First-principles data

* Rb3KPo2 (P-4m2, tetragonal): PBEsol+SOC (remark: doubtful: it includes the strain energy of another functional's geometry) E_mix (ref. K2Po and Rb2Po, both Fm-3m) 3.242 meV/atom